First-principles data

DFT (r2SCAN) predicts that Ag substituting for Mg in MgCd2HgTe4 (Pm) (1 in 4) has a unit cell dimension a of 7.986 Å, a cell parameter along the b axis of 4.617 Å, a cell parameter along the c axis of 7.994 Å, a mean distance between the dopant and its 4 nearest neighbours of 2.778 Å and a relative change in volume per atom of -0.556 %.

DFT (r2SCAN) gives Ti substituting for V (site 1 of 2) in V3Mo5N8 (P-6m2) (11.1% Ti) a unit cell dimension a of 2.822 Å, a cell parameter along the c axis of 22.11 Å, a mean distance between the dopant and its 6 nearest neighbours of 2.120 Å and a relative change in volume per atom of 0.534 %.

DFT-PBEsol gives In7ZrS8 (Cm) (far pair) a unit cell dimension a of 7.992 Å, a cell parameter along the b axis of 15.61 Å, a cell parameter along the c axis of 11.53 Å and a closest separation of the Zr atom pair of 5.609 Å.

DFT (r2SCAN) gives HgCd5S4Se2 (P3m1) a unit cell dimension a of 4.228 Å and a cell parameter along the c axis of 20.65 Å.

r²SCAN+rVV10 predicts that Cu substituting for S in SO3 (P21/c) (1 in 8) has a unit cell dimension a of 5.857 Å, a cell parameter along the b axis of 4.151 Å, a cell parameter along the c axis of 8.985 Å, a mean distance between the dopant and its 2 nearest neighbours of 1.707 Å and a relative change in volume per atom of 0.373 %.

DFT (r2SCAN) predicts that Ga substituting for Al (next to 6 Al, 2 Pt and 6 Ru) in Ru3PtAl4 (Pmmm) (1 in 16) has a unit cell dimension a of 3.042 Å, a cell parameter along the b axis of 4.197 Å, a cell parameter along the c axis of 8.427 Å, a mean distance between the dopant and its 14 nearest neighbours of 2.774 Å and a relative change in volume per atom of 0.129 %.

DFT (r2SCAN) gives S substituting for O (site 2 of 2) in LiLa2AuO2Te2 (P-4m2) (1 in 8) a unit cell dimension a of 4.304 Å, a cell parameter along the c axis of 9.694 Å, a mean distance between the dopant and its 4 nearest neighbours of 2.673 Å and a relative change in volume per atom of 3.110 %.

DFT (r2SCAN) predicts that Al4Ta2Ti8C5Cl (R3m) (middle pair) has a unit cell dimension a of 6.212 Å, a cell parameter along the c axis of 48.93 Å and a closest separation of the Cl atom pair of 6.805 Å.

DFT (r2SCAN) gives a Co dopant on a Fe site (Co_Fe) in FeSc2SrO6 (R-3) (1 in 4) a unit cell dimension a of 5.644 Å, a cell parameter along the c axis of 13.94 Å, a mean distance between the dopant and its 6 nearest neighbours of 2.014 Å and a relative change in volume per atom of -0.148 %.

DFT (r2SCAN) predicts that a Ta dopant on a W site (Ta_W) in disodium tungstate (I41/amd) (1 in 4) has a unit cell dimension a of 6.446 Å, a cell parameter along the c axis of 9.122 Å, a mean distance between the dopant and its 4 nearest neighbours of 1.862 Å and a relative change in volume per atom of 1.178 %.

DFT-PBEsol gives a Sb dopant on an In site (Sb_In) (6-fold site) in In3Pt2 (P-3m1) (1 in 18) a unit cell dimension a of 4.547 Å, a cell parameter along the c axis of 5.572 Å, a mean distance between the dopant and its 6 nearest neighbours of 2.770 Å and a relative change in volume per atom of 0.706 %.

Experiment gives AgGaS2 (chalcopyrite, I-42d) a density of 4.72 g/cm³ (X-ray). hybrid DFT (HSE06) predicts that AgGaS2 (P3m1) has a unit cell dimension a of 3.573 Å, a cell parameter along the c axis of 6.851 Å, a density of 5.298 g/cc, a mean NN distance of 2.445 Å and an average distance d_avg from Ga to the 6 nearest atoms of 2.465 Å.

DFT (r2SCAN) gives Ag7Pt3 (Pmm2) a unit cell dimension a of 2.826 Å, a cell parameter along the b axis of 4.100 Å, a cell parameter along the c axis of 14.25 Å, a density of 13.48 g/cc, a mean NN distance of 2.797 Å and a shortest interatomic distance of 2.761 Å.

DFT (r2SCAN) predicts that Sn6Nb6Ca (P6/mmm) has a unit cell dimension a of 5.789 Å and a cell parameter along the c axis of 9.721 Å.

DFT (r2SCAN) predicts that Ag2Nb3Se6Te (Amm2) has a unit cell dimension a of 8.643 Å, a cell parameter along the b axis of 10.37 Å, a cell parameter along the c axis of 6.008 Å, a density of 6.758 g/cc, a mean NN distance of 2.621 Å and a shortest interatomic distance of 2.580 Å.

DFT (r2SCAN) predicts that a Te dopant on a Br site (Te_Br) in CuLi4NBr2 (Immm) (1 in 10) has a unit cell dimension a of 3.669 Å, a cell parameter along the b axis of 6.350 Å, a cell parameter along the c axis of 11.88 Å, a mean distance between the dopant and its 6 nearest neighbours of 2.685 Å and a relative change in volume per atom of 0.515 %.

DFT (r2SCAN) predicts that InAu2Hf2 (P42/mnm) has a unit cell dimension a of 7.546 Å and a cell parameter along the c axis of 6.983 Å.

DFT (r2SCAN) predicts that Si substituting for Bi (4-fold site) in Ba2Pd4SbBi3 (C222) (1 in 9) has a unit cell dimension a of 6.872 Å, a cell parameter along the b axis of 6.899 Å, a cell parameter along the c axis of 10.78 Å, a mean distance between the dopant and its 4 nearest neighbours of 2.412 Å and a relative change in volume per atom of -2.001 %.

DFT (r2SCAN) gives a Na dopant on a Cu site (Na_Cu) in 2H-CuScO2 (1 in 8) a unit cell dimension a of 3.214 Å, a cell parameter along the c axis of 11.50 Å, a mean distance between the dopant and its 2 nearest neighbours of 2.057 Å and a relative change in volume per atom of 1.180 %.

DFT-PBEsol predicts that a Ga dopant on an Al site (Ga_Al) (next to 9 Al and 3 Cr) in Al8Cr5 (R3m) (1 in 16) has a unit cell dimension a of 12.74 Å, a cell parameter along the c axis of 7.700 Å, a mean distance between the dopant and its 12 nearest neighbours of 2.646 Å and a relative change in volume per atom of 0.074 %.

DFT (r2SCAN) gives AlAu2Ca (Pnma) a unit cell dimension a of 7.512 Å, a cell parameter along the b axis of 7.101 Å, a cell parameter along the c axis of 6.131 Å, a density of 9.363 g/cc, a mean NN distance of 2.713 Å and a shortest interatomic distance of 2.586 Å.

DFT (r2SCAN) gives a Co dopant on an Au site (Co_Au) in AuLaBaTe3 (Cmcm) (1 in 6) a unit cell dimension a of 4.578 Å, a cell parameter along the b axis of 15.18 Å, a cell parameter along the c axis of 11.87 Å, a mean distance between the dopant and its 4 nearest neighbours of 2.680 Å and a relative change in volume per atom of -0.345 %.

DFT (r2SCAN) gives AlY3C3 (Pmma) a unit cell dimension a of 7.051 Å, a cell parameter along the b axis of 3.582 Å and a cell parameter along the c axis of 9.970 Å.

DFT (r2SCAN) predicts that Zr2Nb2Pd (I4/mmm) has a unit cell dimension a of 3.367 Å, a cell parameter along the c axis of 16.79 Å, a density of 8.279 g/cc, a mean NN distance of 2.873 Å and a shortest interatomic distance of 2.817 Å.